Computed values

| Compound | System | Method | Remark | O 1s BE shift (initial state only) vs. mean O BE of the defect-free film [eV] | Initial-state O 1s core-level binding energy shift relative to the same atom in the defect-free structure [eV] |
|---|---|---|---|---|---|
| amorphous In-Ga-Zn oxide (In:Ga:Zn = 3:2:1) | O atom (bonded to 2 In and 1 Ga; 3.24 Å from the defect) at an O vacancy (charge 0; the missing O was bonded to 3 In; nearest metals In at 1.7 Å, In at 2.0 Å, In at 2.3 Å, Ga at 3.0 Å and Ga at 3.5 Å) | r²SCAN | not checked against measurements; a learned potential made the glass; with the core hole its sign may differ | -0.02 | 0.20 |